Compound; System; Functional; Remark; Result
amorphous Ga-Zn oxide (Ga:Zn = 2:1); "Zn atom (neighbours O at 1.97, 2.00 and 2.02 Å; H at 1.69 Å; nearest metal Zn at 2.91 Å; 1.69 Å from the defect) at an O vacancy holding one H (charge -1; as H on metal; the missing O was bonded to 2 Ga and 2 Zn; nearest metals Ga at 1.8 Å, Zn at 2.1 Å, Zn at 2.1 Å, Ga at 2.4 Å and Ga at 3.3 Å)"; DFT (r2SCAN); "such values missed their lab check; a learned potential made the glass; metals trap two of the electrons; includes a lasting rearrangement of the glass"; "⁶⁷Zn NMR quadrupolar coupling parameter C_Q -15.9 MHz; electric-field-gradient (EFG) asymmetry η 0.64"
amorphous GaZnO_x (Ga/Zn = 1/1); Zn atom (bonded to 4 O at 1.90 to 2.05 Å), defect-free, quenched sample 6; HSE06 on r²SCAN geometries; "such values missed their lab check; a learned potential made the glass"; ⁶⁷Zn NMR quadrupolar coupling parameter C_Q -23.4 MHz
a-InGaZnO (In:Ga:Zn = 1:1:2); Zn atom (bonded to 4 O at 1.94 to 2.20 Å), defect-free, quenched sample 7; DFT (r2SCAN); "such values missed their lab check; a learned potential made the glass"; "⁶⁷Zn NMR quadrupolar coupling parameter C_Q 29.8 MHz; electric-field-gradient (EFG) asymmetry η 0.32"
amorphous InZnO_x (In/Zn = 1/2); "Zn atom (with a share of the trapped electrons; neighbours O at 2.01, 2.03 and 2.06 Å; nearest metal Zn at 2.40 Å; 1.91 Å from the defect) at an O vacancy holding one H (charge -1; as H on metal; the missing O was bonded to 1 In and 3 Zn; nearest metals Zn at 1.9 Å, Zn at 2.1 Å, In at 2.3 Å, Zn at 2.4 Å and Zn at 2.8 Å)"; HSE06 on r²SCAN geometries; "such values missed their lab check; a learned potential made the glass; it may ionize in a larger cell; metals trap two of the electrons, and in HSE06 such forms are almost never as stable as charge +1"; "⁶⁷Zn NMR quadrupolar coupling parameter C_Q 16.0 MHz; electric-field-gradient (EFG) asymmetry η 0.87"
amorphous InZnO_x (In/Zn = 1/3); Zn atom (bonded to 4 O at 1.85 to 2.19 Å), defect-free, quenched sample 6; HSE06 on r²SCAN geometries; "such values missed their lab check; a learned potential made the glass; the sign means little, as η is near 1"; ⁶⁷Zn NMR quadrupolar coupling parameter C_Q -29.7 MHz
amorphous In-Ga-Zn oxide (In:Ga:Zn = 2:1:2); Zn atom (bonded to 4 O at 1.86 to 2.02 Å), defect-free, quenched sample 7; HSE06 on r²SCAN geometries; "such values missed their lab check; a learned potential made the glass"; ⁶⁷Zn NMR quadrupolar coupling parameter C_Q 30.2 MHz
a-InGaZnO (In:Ga:Zn = 5:1:3); "Zn atom (bonded to 4 O and 1 H; to 4 O without the defect; 1.73 Å from the defect) at an O vacancy holding one H (charge -1; as H on metal; the missing O was bonded to 2 In and 2 Zn; nearest metals In at 1.6 Å, In at 2.0 Å, Zn at 2.1 Å, Zn at 3.2 Å and Zn at 3.5 Å)"; LAK on r²SCAN geometries; "such values missed their lab check; a learned potential made the glass; metals trap two of the electrons, and in HSE06 such forms are almost never as stable as charge +1"; ⁶⁷Zn NMR quadrupolar coupling parameter C_Q 22.0 MHz
a-InGaZnO (In:Ga:Zn = 1:1:4); "Zn atom (bonded to 4 O; 2.85 Å from the defect) at interstitial H (charge -1; as a hydroxyl; nearest metals Ga at 2.5 Å, Zn at 2.6 Å, Zn at 2.6 Å, Zn at 2.9 Å and Ga at 2.9 Å)"; DFT (r2SCAN); "such values missed their lab check; a learned potential made the glass; it may ionize in a larger cell; metals trap two of the electrons, and in HSE06 such forms are almost never as stable as charge +1"; "⁶⁷Zn NMR quadrupolar coupling parameter C_Q -10.1 MHz; electric-field-gradient (EFG) asymmetry η 0.76"
amorphous GaZnO_x (Ga/Zn = 1/2); "Zn atom (bonded to 4 O; 3.39 Å from the defect) at interstitial H (charge -1; as H on metal; nearest metals Zn at 1.7 Å, Ga at 1.7 Å, Zn at 2.7 Å, Zn at 3.0 Å and Zn at 3.1 Å)"; LAK on r²SCAN geometries; "such values missed their lab check; a learned potential made the glass; usually not the lowest form at this charge"; ⁶⁷Zn NMR quadrupolar coupling parameter C_Q 23.8 MHz
amorphous GaZnO_x (Ga/Zn = 1/5); Zn atom (bonded to 4 O at 1.95 to 2.07 Å), defect-free, quenched sample 6; DFT (r2SCAN); "such values missed their lab check; a learned potential made the glass"; "⁶⁷Zn NMR quadrupolar coupling parameter C_Q 16.6 MHz; electric-field-gradient (EFG) asymmetry η 0.63"
a-InGaZnO (In:Ga:Zn = 2:1:3); "Zn atom (bonded to 4 O; 3.06 Å from the defect) at an O vacancy (charge +2; the missing O was bonded to 1 In and 3 Zn; nearest metals Zn at 1.9 Å, Zn at 2.1 Å, In at 2.5 Å, Zn at 2.6 Å and Zn at 3.1 Å)"; DFT (r2SCAN); "such values missed their lab check; a learned potential made the glass"; "⁶⁷Zn NMR quadrupolar coupling parameter C_Q -12.8 MHz; electric-field-gradient (EFG) asymmetry η 0.84"
a-InGaZnO (In:Ga:Zn = 1:3:2); "Zn atom (bonded to 4 O; 3.18 Å from the defect) at an O vacancy with one H 2.1 Å away (charge -1; as H on metal; the missing O was bonded to 1 In, 1 Ga and 1 Zn; the metals nearest to the vacant site are Zn at 1.5 Å, Ga at 1.6 Å, In at 2.4 Å, Ga at 3.1 Å and Zn at 3.3 Å)"; DFT (r2SCAN); "such values missed their lab check; a learned potential made the glass; the structure isn't a minimum in HSE06; metals trap two of the electrons, and in HSE06 such forms are almost never as stable as charge +1"; "⁶⁷Zn NMR quadrupolar coupling parameter C_Q 20.1 MHz; electric-field-gradient (EFG) asymmetry η 0.69"
amorphous In-Ga-Zn oxide (In:Ga:Zn = 3:2:1); "Zn atom (bonded to 4 O; 3.12 Å from the defect) at an O vacancy holding two H (charge 0; as two H on metals; the missing O was bonded to 1 In and 2 Ga; nearest metals Ga at 2.1 Å, In at 2.1 Å, Ga at 2.4 Å, Ga at 3.2 Å and In at 3.7 Å)"; LAK on r²SCAN geometries; "such values missed their lab check; a learned potential made the glass"; ⁶⁷Zn NMR quadrupolar coupling parameter C_Q 17.3 MHz
amorphous InZnO_x (In/Zn = 1/1); "Zn atom (bonded to 4 O; 2.43 Å from the defect) at interstitial H (charge -1; as a hydroxyl; nearest metals Zn at 2.4 Å, Zn at 2.5 Å, Zn at 2.6 Å, Zn at 2.8 Å and In at 3.3 Å)"; DFT (r2SCAN); "such values missed their lab check; a learned potential made the glass; it may ionize in a larger cell; metals trap two of the electrons, and in HSE06 such forms are almost never as stable as charge +1"; "⁶⁷Zn NMR quadrupolar coupling parameter C_Q -27.6 MHz; electric-field-gradient (EFG) asymmetry η 0.63"
a-InGaZnO (In:Ga:Zn = 3:1:1); "Zn atom (neighbours O at 1.99, 2.01 and 2.04 Å; H at 1.63 Å; nearest metal Zn at 3.16 Å; 1.63 Å from the defect) at interstitial H (charge -1; as H on metal; nearest metals Zn at 1.6 Å, In at 2.3 Å, In at 2.6 Å, Zn at 3.7 Å and Ga at 3.7 Å)"; DFT (r2SCAN); "such values missed their lab check; a learned potential made the glass; usually not the lowest form at this charge; includes a lasting rearrangement of the glass; the sign means little, as η is near 1"; "⁶⁷Zn NMR quadrupolar coupling parameter C_Q -12.0 MHz; electric-field-gradient (EFG) asymmetry η 0.91"
amorphous form of InGaZnO₄; "Zn atom (neighbours O at 1.93, 1.96, 1.99 and 2.04 Å; nearest metal Ga at 2.97 Å; 2.04 Å from the defect) at an O vacancy (charge +2; the missing O was bonded to 1 In and 2 Zn; nearest metals Zn at 2.0 Å, In at 2.2 Å, Zn at 2.4 Å, Ga at 2.7 Å and Ga at 2.7 Å)"; HSE06 on r²SCAN geometries; "such values missed their lab check; a learned potential made the glass"; "⁶⁷Zn NMR quadrupolar coupling parameter C_Q 23.6 MHz; electric-field-gradient (EFG) asymmetry η 0.44"
amorphous InZnO_x (In/Zn = 2/1); "Zn atom (bonded to 5 O; 3.98 Å from the defect) at an O vacancy (charge +2; the missing O was bonded to 4 In; nearest metals In at 2.3 Å, In at 2.4 Å, In at 2.5 Å, In at 2.8 Å and Zn at 3.4 Å)"; LAK on r²SCAN geometries; "such values missed their lab check; a learned potential made the glass"; ⁶⁷Zn NMR quadrupolar coupling parameter C_Q 19.2 MHz
amorphous InZnO_x (In/Zn = 1/5); "Zn atom (bonded to 5 O; to 4 O without the defect; 2.58 Å from the defect) at interstitial H (charge +1; as a hydroxyl; nearest metals Zn at 2.4 Å, Zn at 2.5 Å, Zn at 2.5 Å, Zn at 2.6 Å and Zn at 2.6 Å)"; HSE06 on r²SCAN geometries; "such values missed their lab check; a learned potential made the glass; includes a lasting rearrangement of the glass"; ⁶⁷Zn NMR quadrupolar coupling parameter C_Q -14.4 MHz
a-InGaZnO (In:Ga:Zn = 3:1:2); "Zn atom (bonded to 4 O; 3.24 Å from the defect) at interstitial H (charge +1; as a hydroxyl; nearest metals Zn at 2.4 Å, In at 2.5 Å, Zn at 2.7 Å, In at 2.8 Å and Ga at 2.8 Å)"; DFT (r2SCAN); "such values missed their lab check; a learned potential made the glass"; "⁶⁷Zn NMR quadrupolar coupling parameter C_Q -24.8 MHz; electric-field-gradient (EFG) asymmetry η 0.78"
a-InGaZnO (In:Ga:Zn = 1:3:6); "Zn atom (bonded to 5 O; 2.47 Å from the defect) at interstitial H (charge +1; as a hydroxyl; nearest metals Zn at 2.4 Å, Zn at 2.4 Å, Zn at 2.5 Å, In at 2.8 Å and Ga at 2.8 Å)"; DFT (r2SCAN); "such values missed their lab check; a learned potential made the glass; includes a lasting rearrangement of the glass"; "⁶⁷Zn NMR quadrupolar coupling parameter C_Q 21.3 MHz; electric-field-gradient (EFG) asymmetry η 0.07"
a-InGaZnO (In:Ga:Zn = 2:3:1); "Zn atom (bonded to 4 O and 1 H; to 5 O without the defect; 1.85 Å from the defect) at interstitial H (charge -1; as H on metal; nearest metals In at 1.8 Å, Zn at 1.9 Å, Ga at 2.3 Å, In at 2.6 Å and In at 3.5 Å)"; LAK on r²SCAN geometries; "such values missed their lab check; a learned potential made the glass; usually not the lowest form at this charge; includes a lasting rearrangement of the glass"; ⁶⁷Zn NMR quadrupolar coupling parameter C_Q -18.8 MHz
amorphous InZnO_x (In/Zn = 5/1); Zn atom (bonded to 4 O at 1.84 to 2.05 Å), defect-free, quenched sample 4; DFT (r2SCAN); "such values missed their lab check; a learned potential made the glass"; "⁶⁷Zn NMR quadrupolar coupling parameter C_Q -26.0 MHz; electric-field-gradient (EFG) asymmetry η 0.28"
a-InGaZnO (In:Ga:Zn = 5:1:6); "Zn atom (bonded to 5 O; 3.81 Å from the defect) at an O vacancy holding one H (charge +1; as H on metal; the missing O was bonded to 3 In; nearest metals In at 2.1 Å, In at 2.3 Å, In at 2.5 Å, Zn at 3.4 Å and In at 3.5 Å)"; LAK on r²SCAN geometries; "such values missed their lab check; a learned potential made the glass"; ⁶⁷Zn NMR quadrupolar coupling parameter C_Q -24.7 MHz
a-InGaZnO (In:Ga:Zn = 1:4:1); "Zn atom (bonded to 5 O; 3.32 Å from the defect) at interstitial H (charge -1; as a hydroxyl; nearest metals Ga at 2.5 Å, In at 2.7 Å, In at 2.8 Å, In at 3.2 Å and Ga at 3.2 Å)"; DFT (r2SCAN); "such values missed their lab check; a learned potential made the glass; metals trap two of the electrons, and in HSE06 such forms are almost never as stable as charge +1"; "⁶⁷Zn NMR quadrupolar coupling parameter C_Q -12.8 MHz; electric-field-gradient (EFG) asymmetry η 0.53"